YPd15Sn4 [No. 123] by r²SCAN -> density of states at the Fermi level with spin-orbit coupling 0.13 per eV per atom